Calculated properties

With r²SCAN, we obtain for orthorhombic Ga3CuAgNi3 (Pmm2) a volume per atom of 13 Å³/atom.
With PBEsol+DMFT, we obtain for rhombohedral MnSr2Br6 (R-3) (on the lattice of Ca2MnBr6) a highest long-lived on-site d-electron moment in the paramagnetic (PM) phase of 4.858 μB and a largest instantaneous d-shell magnetic moment of 4.872 μB.
With GGA-PBEsol, we obtain for MgSc2N (P63/mmc) (-1.5% biaxial strain in the (0001) plane) a volume per atom of 17 Å³/atom.
Calculations on monoclinic SnCdCu2S2Se2 (C2) with HSE yield a volumetric mass density of 5.204 g/cm^3, a mean NN distance of 2.401 angstrom, an a of 8.120 angstrom, a unit-cell edge length b of 11.23 angstrom, a lattice constant c of 8.124 angstrom and a conventional-cell β of 90.06 degrees.
With rSCAN, we obtain for cubic NbAlPb2O6 (Fm-3m) (on the lattice of Ba2AlNbO6) a calculated direct band gap of 3.155 eV.
Calculations on Sr4CuAuBi2 (P4/mmm) with vdW-DF3-opt2 yield a volume per atom of 31 Å³/atom.
Calculations on Cr2CoB2 (Immm) with PET-OMat-S (machine-learned potential) yield a modulus of rigidity (Hill average) of 182.4 GPa, a polycrystalline Young's modulus (Hill) of 449.2 GPa, a Poisson's ratio from the Hill-averaged bulk and shear moduli of 0.231, a longitudinal wave velocity of the polycrystalline aggregate of 8.636 km/s, an isotropic aggregate VS of 5.107 km/s and a θD from the mean sound velocity of 817.0 K.
With SevenNet-l3i5 (machine-learned potential), we obtain for CeGaO3 (R-3c) a volume per atom of 12 Å³/atom.
Calculations on monoclinic MoZrTi2Se8 (C2/m) with HSE yield a magnetization M of 0.2 Bohr magnetons per atom.
With r²SCAN, we obtain for AlGa2N2P (Imm2) a volume per atom of 14 Å³/atom.
Calculations on β-Ga2Se3 (Cc) (+1% uniaxial strain along [010], other dimensions held) with GGA-PBEsol yield a calculated direct band gap of 1.044 eV. Experimentally, unstrained Ga2Se3 (β, Cc) has a band gap of 1.98 eV (300 K, electrical).
Calculations on monoclinic TaTi2SiGe5 (C2) with r²SCAN yield an a of 4.896 angstrom, a unit-cell edge length b of 8.458 angstrom, a lattice constant c of 6.750 angstrom, a volumetric mass density of 7.935 g/cm^3, a mean NN distance of 2.637 angstrom and a conventional-cell β of 90.05 degrees.
Calculations on tetragonal NiUP2 (P4/nmm) with PET-OMat-S (machine-learned potential) yield a C44 of 84.94 GPa, a Poisson's ratio from the Hill-averaged bulk and shear moduli of 0.267, a longitudinal wave velocity of the polycrystalline aggregate of 4.983 km/s, an isotropic aggregate VS of 2.808 km/s and a θD from the mean sound velocity of 370.5 K.
With vdW-DF-C09, we obtain for tetragonal CdBa2O3 (I4/mmm) (on the lattice of Sr2CdO3) a C33 of 321.5 GPa, a C44 of 3.36 GPa and a Poisson's ratio from the Hill-averaged bulk and shear moduli of 0.416.
Calculations on trigonal Hf3Br2Cl4 (P3m1) (-0.75% biaxial strain in the (0001) plane) with HSE06+D3 yield a calculated direct band gap of 2.118 eV, a hole effective mass (harmonic mean over directions) of 0.517 mₑ, an E_strained − E_unstrained of 1.582 meV/atom and an average of the two in-plane principal stresses (tension taken as positive) of -1.372 GPa.
Calculations on rhombohedral Tl2SrBaI6 (R3) (+4.5% uniaxial strain along [0001], other dimensions held) with r²SCAN yield a hole effective mass (harmonic mean over directions) of 1.039 mₑ, a median photon energy of the optical transitions of 6.219 eV, an E_strained − E_unstrained of 4.478 meV/atom and a longitudinal stress in uniaxial tension (+) or compression (−) of 0.684 GPa.
With r²SCAN, we obtain for orthorhombic GaIn2S (Cmcm) (-1% biaxial strain in the (010) plane) an a of 4.103 angstrom, a unit-cell edge length b of 21.59 angstrom, a lattice constant c of 4.000 angstrom, a volumetric mass density of 6.215 g/cm^3, a mean NN distance of 2.755 angstrom and a minimum first-shell coordination distance d_min of S of 2.664 angstrom.
With PET-OMat-S (machine-learned potential), we obtain for rhombohedral Hf2Ti3V2N7 (R3m) a modulus of rigidity (Hill average) of 143.3 GPa, a polycrystalline Young's modulus (Hill) of 362.1 GPa, a C11 of 431.5 GPa, a C12 of 152.2 GPa, a C13 of 180.1 GPa and a C33 of 413.3 GPa.
Calculations on Li8SnPbO8 (Amm2) (on the lattice of Li8SnGeO8) with LDA yield a calculated direct band gap of 2.022 eV.
With PET-MAD-S 1.6+D3(BJ) (machine-learned potential), we obtain for trigonal Mg3HgS3Te (P3m1) a volume per atom of 26 Å³/atom.
With GGA-PBEsol, we obtain for hexagonal CuLaSb (P63/mmc) (remark: without LO-TO splitting) an ω_max(Γ) of 177 cm⁻¹.
Calculations on Sr2SiPtO6 (I4/m) with GGA-PBEsol yield a volume per atom of 11 Å³/atom.
Calculations on Ag8In3Sn (R3m) (+1% uniaxial strain along [0001]) with r²SCAN+SOC yield a density of electronic states g(E) within roughly 0.4 eV on either side of the Fermi level of 0.330 states/eV per atom.
With PET-MAD-S 1.6 (machine-learned potential), we obtain for tetragonal Ga2Pd9Hf (P4/mmm) (on the lattice of HfPd9Sn2) a C44 of 55.85 GPa, a Poisson's ratio from the Hill-averaged bulk and shear moduli of 0.324, a longitudinal wave velocity of the polycrystalline aggregate of 4.011 km/s, an isotropic aggregate VS of 2.045 km/s and a θD from the mean sound velocity of 270.9 K.